Simulation summary

hybrid DFT (HSE06) gives W on Al's site in GaAl3P4 in P-43m (an ordered alloy) a lowest thermodynamically stable charge state of -1 e.